Task: estimate the harmonic transition-state theory on rev-vdW-DF2 result for the bond scission of adsorbed CH<sub>3</sub>CH<sub>2</sub>CHCH<sub>2</sub> that gives CH<sub>3</sub>CHCHCH<sub>2</sub>* and H* on iridium (100) (remark: this method missed its lab check on barriers).
Answer: log10 of the forward rate constant in s⁻¹ (200 °C) 10.3, log10 of the forward rate constant in s⁻¹ (300 °C) 10.7, log10 of the forward rate constant in s⁻¹ (400 °C) 10.9, log10 of the backward rate constant in s⁻¹ (300 °C, per site at unit coverages) 4.6 and log10 of the reaction probability per collision from the gas (300 °C) 0.0

Q: What does harmonic transition-state theory on rev-vdW-DF2 give for the reaction MoH2Cp2* + H* → MoH2(Cp)* + CpH* on Mo(110) (remark: this method missed its lab check on barriers; an adsorbate's ring lies on the surface, and has nearly left its metal; the saddle is only one stage's, and another may be higher; the barrier may be far too high, as the path may not begin at the reactant's lowest pose; DFT didn't follow the whole path)?
A: The log10 of the forward rate constant in s⁻¹ (200 °C, per site at unit coverages) is 0.2, the log10 of the forward rate constant in s⁻¹ (300 °C, per site at unit coverages) is 2.5 and the log10 of the forward rate constant in s⁻¹ (400 °C, per site at unit coverages) is 4.1.

Q: What does harmonic transition-state theory on r2SCAN+rVV10//rev-vdW-DF2 give for the reaction Ru(tmm)(CO)3* + O* → Ru(CO)3* + CH2C(CH2)CH2O* on Ru(10-11) (tmm: trimethylenemethane) (remark: the same calculation in rev-vdW-DF2 missed its lab check on barriers; only an estimate, as no saddle converged)?
A: The log10 of the forward rate constant in s⁻¹ (200 °C, per site at unit coverages) is -5.6, the log10 of the forward rate constant in s⁻¹ (300 °C, per site at unit coverages) is -2.4 and the log10 of the forward rate constant in s⁻¹ (400 °C, per site at unit coverages) is -0.1.

Q: What does harmonic transition-state theory on rev-vdW-DF2 give for WCl<sub>6</sub>* → WCl<sub>5</sub>* + Cl* on W-precovered, Si-terminated tetragonal WSi<sub>2</sub>(112) (18.5 W/nm²) (slab cell with a surface area of 1.24 nm²) (remark: this method missed its lab check on clean surfaces' barriers; an adsorbed state may be short-lived; it may split as it lands; the layer is metastable; only an estimate, as no saddle converged)?
A: The log10 of the forward rate constant in s⁻¹ (200 °C) is 12.0, the log10 of the forward rate constant in s⁻¹ (300 °C) is 12.1, the log10 of the forward rate constant in s⁻¹ (400 °C) is 12.1 and the log10 of the backward rate constant in s⁻¹ (300 °C, per site at unit coverages) is -29.3.

Task: estimate the harmonic transition-state theory on RPBE//rev-vdW-DF2 result for the acetylacetonate complex Rh(acac)(CO)<sub>2</sub>* splitting into Rh(acac)(CO)* and CO* on Rh(211) precovered to 11.2 H per nm² (1.78 nm² cell, acac: acetylacetonate) (remark: may be too fast, as any rise to the separated fragments isn't counted).
Answer: log10 of the forward rate constant in s⁻¹ (200 °C) 11.8, log10 of the forward rate constant in s⁻¹ (300 °C) 12.0, log10 of the forward rate constant in s⁻¹ (400 °C) 12.1 and log10 of the reaction probability per collision from the gas (300 °C, if the layer doesn't block it) -3.6

Q: What does harmonic transition-state theory on optB88-vdW//rev-vdW-DF2 give for the reaction SiH3Cl* → SiH2Cl* + H* on Si-terminated TaSi2(10-12) precovered with 7.9 CH3O per nm² (1.53 nm² cell) (remark: the same calculation in rev-vdW-DF2 missed its lab check on clean surfaces' barriers; the surface itself rearranges; an adsorbed state may be short-lived; it may split as it lands; the layer has a lower arrangement that the search missed; the saddle has no imaginary mode on a rigid slab; the search may have missed a lower arrangement of the layer; may include a further rebuilding of the surface; the saddle is mainly another motion than the bond's breaking)?
A: The log10 of the forward rate constant in s⁻¹ (200 °C) is 10.4, the log10 of the forward rate constant in s⁻¹ (300 °C) is 10.8 and the log10 of the forward rate constant in s⁻¹ (400 °C) is 11.1.

Task: estimate the harmonic transition-state theory on rev-vdW-DF2 result for the surface reaction Al(N(CH<sub>3</sub>)<sub>2</sub>)(ads) + H(ads) → Al(ads) + HN(CH<sub>3</sub>)<sub>2</sub>(ads) on RuAl(110) with Al/Ru termination (remark: this method missed its lab check on barriers; the saddle is only one stage's, and another may be higher; DFT didn't follow the whole path).
Answer: log10 of the forward rate constant in s⁻¹ (200 °C, per site at unit coverages) -0.8, log10 of the forward rate constant in s⁻¹ (300 °C, per site at unit coverages) 1.5, log10 of the forward rate constant in s⁻¹ (400 °C, per site at unit coverages) 3.1 and log10 of the backward rate constant in s⁻¹ (300 °C, per site at unit coverages) 7.0

Q: What does harmonic transition-state theory on RPBE//rev-vdW-DF2 give for the reaction H<sub>2</sub>* + Cl* → HCl* + H* on Al/Rh-terminated RhAl(110) precovered with 6.9 Cl per nm² (slab cell with a surface area of 1.01 nm²)?
A: The log10 of the forward rate constant in s⁻¹ (200 °C, per site at unit coverages) is 2.9, the log10 of the forward rate constant in s⁻¹ (300 °C, per site at unit coverages) is 4.6 and the log10 of the forward rate constant in s⁻¹ (400 °C, per site at unit coverages) is 5.9.

Q: What does harmonic transition-state theory on rev-vdW-DF2 give for Al(C<sub>2</sub>H<sub>5</sub>)(dmap)* → Al(C<sub>2</sub>H<sub>5</sub>)* + dmap* on the Al-terminated Ni<sub>2</sub>Al<sub>3</sub>(10-11) surface (dmap: 1-dimethylamino-2-propoxide) (remark: this method missed its lab check on barriers; DFT didn't follow the whole path)?
A: The log10 of the forward rate constant in s⁻¹ (200 °C) is 4.7, the log10 of the forward rate constant in s⁻¹ (300 °C) is 6.2, the log10 of the forward rate constant in s⁻¹ (400 °C) is 7.2 and the log10 of the backward rate constant in s⁻¹ (300 °C, per site at unit coverages) is 4.3.

Task: estimate the harmonic transition-state theory on optB88-vdW//rev-vdW-DF2 result for the reaction AlH2(hfac)* → AlH(hfac)* + H* on Cu(111) (hfac: hexafluoroacetylacetonate) (remark: the same calculation in rev-vdW-DF2 missed its lab check on barriers; a bond is so stretched that an adsorbate may be little more than its pieces; the saddle is mainly another motion than the bond's breaking).
Answer: log10 of the forward rate constant in s⁻¹ (200 °C) 12.8, log10 of the forward rate constant in s⁻¹ (300 °C) 12.9 and log10 of the forward rate constant in s⁻¹ (400 °C) 12.9

Task: estimate the harmonic transition-state theory on rev-vdW-DF2 result for the surface reaction CH<sub>3</sub>C(CH<sub>3</sub>)NCH_ads → CH<sub>3</sub>C(CH<sub>3</sub>)N_ads + CH_ads on NiAl(100), Al termination (remark: this method missed its lab check on barriers; a structure isn't fully relaxed).
Answer: log10 of the forward rate constant in s⁻¹ (200 °C) 5.1, log10 of the forward rate constant in s⁻¹ (300 °C) 6.6, log10 of the forward rate constant in s⁻¹ (400 °C) 7.7 and log10 of the backward rate constant in s⁻¹ (300 °C, per site at unit coverages) -3.8

Q: What does harmonic transition-state theory on optB88-vdW//rev-vdW-DF2 give for the dissociation of adsorbed Si<sub>2</sub>H<sub>6</sub> into adsorbed SiH<sub>3</sub>SiH<sub>2</sub> and H on the Br-covered, Si-terminated Mo<sub>3</sub>Si(110) surface (7.4 Br nm⁻²) (slab cell with a surface area of 1.35 nm²) (remark: the same calculation in rev-vdW-DF2 missed its lab check on clean surfaces' barriers; the layer rearranges into a higher form than its reference, and a lower one may exist)?
A: The log10 of the forward rate constant in s⁻¹ (200 °C) is -0.4, the log10 of the forward rate constant in s⁻¹ (300 °C) is 1.6, the log10 of the forward rate constant in s⁻¹ (400 °C) is 3.0 and the log10 of the reaction probability per collision from the gas (300 °C, if the layer doesn't block it) is -10.1.

Task: estimate the harmonic transition-state theory on rev-vdW-DF2 result for the reaction SiH2Cl2* → SiH2Cl* + Cl* on Si-terminated PtSi(011) (axes b < a < c) precovered with 6.3 Cl per nm² (slab cell with a surface area of 1.58 nm²) (remark: this method missed its lab check on clean surfaces' barriers; the surface itself rearranges; the barrier may be too high, as the path starts above the reactants' lowest state; the layer rearranges into a higher form than its reference, and a lower one may exist).
Answer: log10 of the forward rate constant in s⁻¹ (200 °C) -11.2, log10 of the forward rate constant in s⁻¹ (300 °C) -7.2 and log10 of the forward rate constant in s⁻¹ (400 °C) -4.4

Q: What does harmonic transition-state theory on optB88-vdW//rev-vdW-DF2 give for CH<sub>3</sub>CNCH<sub>3</sub>* → CH<sub>3</sub>NCCH<sub>2</sub>* + H* on Al/Cu-terminated η2-CuAl(001) (axes b < c < a) (remark: the same calculation in rev-vdW-DF2 missed its lab check on barriers)?
A: The log10 of the forward rate constant in s⁻¹ (200 °C) is 2.4, the log10 of the forward rate constant in s⁻¹ (300 °C) is 4.1, the log10 of the forward rate constant in s⁻¹ (400 °C) is 5.3 and the log10 of the backward rate constant in s⁻¹ (300 °C, per site at unit coverages) is 4.3.

Task: estimate the harmonic transition-state theory on optB88-vdW//rev-vdW-DF2 result for the reaction Si2Cl6* → 2 SiCl3* on Si-terminated NiSi2(111) precovered with 5.2 CH2CHCH2 per nm² (1.15 nm² cell) (remark: the same calculation in rev-vdW-DF2 missed its lab check on clean surfaces' barriers; the surface itself rearranges; the layer has a lower arrangement that the search missed; the barrier may be too high, as the path starts above the reactants' lowest state; the layer rearranges into a higher form than its reference, and a lower one may exist; the search may have missed a lower arrangement of the layer; the barrier may be too low, as DFT didn't follow the whole path; may be too fast, as any rise to the separated fragments isn't counted).
Answer: log10 of the forward rate constant in s⁻¹ (200 °C) -60.8, log10 of the forward rate constant in s⁻¹ (300 °C) -48.1 and log10 of the forward rate constant in s⁻¹ (400 °C) -39.1

Task: estimate the harmonic transition-state theory on rev-vdW-DF2 result for the reaction Hf(NH3)CpCl* → Hf(NH3)(Cp)* + Cl* on Hf/N-terminated HfN(100) (remark: this method missed its lab check on barriers).
Answer: log10 of the forward rate constant in s⁻¹ (200 °C) 7.5, log10 of the forward rate constant in s⁻¹ (300 °C) 8.4 and log10 of the forward rate constant in s⁻¹ (400 °C) 9.1

Q: What does harmonic transition-state theory on RPBE//rev-vdW-DF2 give for AlClI* → AlI* + Cl* on Al/Cu-terminated θ-CuAl<sub>2</sub>(101) (remark: the surface itself rearranges)?
A: The log10 of the forward rate constant in s⁻¹ (200 °C) is 8.7, the log10 of the forward rate constant in s⁻¹ (300 °C) is 9.3, the log10 of the forward rate constant in s⁻¹ (400 °C) is 9.8 and the log10 of the backward rate constant in s⁻¹ (300 °C, per site at unit coverages) is 8.4.

Task: estimate the harmonic transition-state theory on optB88-vdW//rev-vdW-DF2 result for the reaction Ni(iPr-amd)2* → Ni(CH3CH(CH3)NC(CH2)NCH(CH3)CH3)(iPr-amd)* + H* on Ni/Si-terminated NiSi(111) precovered with 3.9 Cl per nm² (1.54 nm² cell, iPr-amd: N,N'-diisopropylacetamidinate) (remark: the same calculation in rev-vdW-DF2 missed its lab check on clean surfaces' barriers; the surface itself rearranges; the layer rearranges into a higher form than its reference, and a lower one may exist; an adsorbed state may be short-lived; the saddle has no imaginary mode on a rigid slab; the search may have missed a lower arrangement of the layer; may be too fast, as any rise to the separated fragments isn't counted).
Answer: log10 of the forward rate constant in s⁻¹ (200 °C) -2.2, log10 of the forward rate constant in s⁻¹ (300 °C) 0.4 and log10 of the forward rate constant in s⁻¹ (400 °C) 2.2

Task: estimate the harmonic transition-state theory on optB88-vdW//rev-vdW-DF2 result for O loss from HCO* to give CH* and O* on the Si-terminated (210) facet of HfSi (axis convention b < c < a) (remark: the same calculation in rev-vdW-DF2 missed its lab check on barriers).
Answer: log10 of the forward rate constant in s⁻¹ (200 °C) 6.6, log10 of the forward rate constant in s⁻¹ (300 °C) 7.7, log10 of the forward rate constant in s⁻¹ (400 °C) 8.5 and log10 of the backward rate constant in s⁻¹ (300 °C, per site at unit coverages) -7.0

Q: What does harmonic transition-state theory on r2SCAN+rVV10//rev-vdW-DF2 give for Si<sub>2</sub>Cl<sub>6</sub>* → SiCl<sub>2</sub>SiCl<sub>3</sub>* + Cl* on F-precovered, Si-terminated tetragonal MoSi<sub>2</sub>(112) (12.1 F/nm²) (slab cell with a surface area of 1.24 nm²) (remark: the same calculation in rev-vdW-DF2 missed its lab check on clean surfaces' barriers; the surface itself rearranges; the layer rearranges into a higher form than its reference, and a lower one may exist; may include a further rebuilding of the surface; may be too fast, as any rise to the separated fragments isn't counted)?
A: The log10 of the forward rate constant in s⁻¹ (200 °C) is -40.9, the log10 of the forward rate constant in s⁻¹ (300 °C) is -31.8, the log10 of the forward rate constant in s⁻¹ (400 °C) is -25.3 and the log10 of the reaction probability per collision from the gas (300 °C, if the layer doesn't block it) is -43.1.

Q: What does harmonic transition-state theory on r2SCAN+rVV10//rev-vdW-DF2 give for Cl abstraction from ZrCl<sub>4</sub>* by adsorbed Al(N(CH<sub>3</sub>)<sub>2</sub>)2, giving Al(N(CH<sub>3</sub>)<sub>2</sub>)2Cl* and ZrCl<sub>3</sub>*, on D023-structured ZrAl<sub>3</sub>(110) with Al termination (remark: the same calculation in rev-vdW-DF2 missed its lab check on barriers)?
A: The log10 of the forward rate constant in s⁻¹ (200 °C, per site at unit coverages) is 4.0, the log10 of the forward rate constant in s⁻¹ (300 °C, per site at unit coverages) is 5.3, the log10 of the forward rate constant in s⁻¹ (400 °C, per site at unit coverages) is 6.3 and the log10 of the backward rate constant in s⁻¹ (300 °C, per site at unit coverages) is 9.1.

Q: What does harmonic transition-state theory on r2SCAN+rVV10//rev-vdW-DF2 give for cleavage of bromine from surface-bound MoBr<sub>3</sub>, with MoBr<sub>2</sub> and Br both staying adsorbed, on Mo<sub>5</sub>Si<sub>3</sub>(110) terminated by silicon (remark: the same calculation in rev-vdW-DF2 missed its lab check on barriers)?
A: The log10 of the forward rate constant in s⁻¹ (200 °C) is 7.4, the log10 of the forward rate constant in s⁻¹ (300 °C) is 8.2, the log10 of the forward rate constant in s⁻¹ (400 °C) is 8.8 and the log10 of the backward rate constant in s⁻¹ (300 °C, per site at unit coverages) is 5.0.

Q: What does harmonic transition-state theory on optB88-vdW//rev-vdW-DF2 give for Pt(111): cyclo[CH<sub>2</sub>CH<sub>2</sub>CH<sub>2</sub>CH<sub>2</sub>CH<sub>2</sub>]* → cyclo[CH<sub>2</sub>CH<sub>2</sub>CH<sub>2</sub>CH<sub>2</sub>CH]* + H* (remark: the same calculation in rev-vdW-DF2 missed its lab check on barriers)?
A: The log10 of the forward rate constant in s⁻¹ (200 °C) is 5.7, the log10 of the forward rate constant in s⁻¹ (300 °C) is 7.0, the log10 of the forward rate constant in s⁻¹ (400 °C) is 7.9, the log10 of the backward rate constant in s⁻¹ (300 °C, per site at unit coverages) is 6.1 and the log10 of the reaction probability per collision from the gas (300 °C) is -2.7.